Simulation summary

At the AFQMC level, GeBr2 (P-3m1) shows an E_coh of 2.821 eV atom⁻¹.

At the AFQMC level, KAsF4 (C2) shows an E_coh of 3.731 eV atom⁻¹.

As measured, ZnO (P63mc) has a cohesive energy of 174 kcal/mol. At the AFQMC level, ZnO (F-43m) shows an E_coh of 3.780 eV atom⁻¹.

In the lab, BeS (F-43m) shows a cohesive energy of 824 kJ/mol (heats of formation). According to AFQMC, BeS (R-3m) has an E_coh of 4.433 eV atom⁻¹.

According to AFQMC, ordered BiSBr0.5I0.5 (Pmm2) has an E_coh of 2.843 eV atom⁻¹.

According to AFQMC, TlHBr (Immm) has an E_coh of 2.631 eV atom⁻¹.

At the AFQMC level, PbSnS2 (Amm2) shows an E_coh of 3.731 eV atom⁻¹.

According to AFQMC, ZnCN2 (I-4m2) has an E_coh of 4.747 eV atom⁻¹.

According to AFQMC, BaTlSCl (R3m) has an E_coh of 3.947 eV atom⁻¹.

At the AFQMC level, NaBaAlH6 (F-43m) shows an E_coh of 2.699 eV atom⁻¹.

At the AFQMC level, K2TeCl4 (I4/mmm) shows an E_coh of 2.874 eV atom⁻¹.

According to AFQMC, CsRbK2S2 (P4mm) has an E_coh of 2.758 eV atom⁻¹.

According to AFQMC, Al4NP2As (Pmm2) has an E_coh of 4.363 eV atom⁻¹.

At the AFQMC level, LiGeP (R3m) shows an E_coh of 3.402 eV atom⁻¹.

At the AFQMC level, GaO (Imm2) shows an E_coh of 4.614 eV atom⁻¹.

According to AFQMC, K2Te5 (C2/m) has an E_coh of 2.529 eV atom⁻¹.

At the AFQMC level, MgH4O2BrCl (Cm) shows an E_coh of 3.560 eV atom⁻¹.

According to AFQMC, AlSeF (C2/m) has an E_coh of 4.464 eV atom⁻¹.

According to AFQMC, AsS2 (C2/m) has an E_coh of 3.052 eV atom⁻¹.

According to AFQMC, BaSr2O3 (Immm) has an E_coh of 5.163 eV atom⁻¹.

At the AFQMC level, ordered Ba0.5Ca0.5O2 (C2/m) shows an E_coh of 4.513 eV atom⁻¹.

Experiment gives CdSe (P63mc) a cohesive energy of 2.46 eV per atom (Born-Haber cycle). At the AFQMC level, cubic CdSe (F-43m) shows an E_coh of 2.591 eV atom⁻¹.

According to AFQMC, GaAlBP3 (Imm2) has an E_coh of 4.232 eV atom⁻¹.

Measurements on CuI (F-43m) find a cohesive energy of 125 kcal/mol (thermochemical cycle). According to AFQMC, beta-CuI (P-3m1) has an E_coh of 2.810 eV atom⁻¹.

According to AFQMC, Ba2BiBr (C2/m) has an E_coh of 3.625 eV atom⁻¹.

At the AFQMC level, Se2Cl (C2/m) shows an E_coh of 2.295 eV atom⁻¹.

At the AFQMC level, AgCNTe (Cm) shows an E_coh of 4.003 eV atom⁻¹.

According to AFQMC, ordered CaGe0.5Si0.5N2 (I-4) has an E_coh of 5.068 eV atom⁻¹.

According to AFQMC, CaHN (I4mm) has an E_coh of 3.834 eV atom⁻¹.

At the AFQMC level, KHCl2 (I4/mcm) shows an E_coh of 2.923 eV atom⁻¹.

At the AFQMC level, Cs2Ca2AsSb (P4mm) shows an E_coh of 2.781 eV atom⁻¹.

At the AFQMC level, Al3BP3As (Pmm2) shows an E_coh of 4.272 eV atom⁻¹.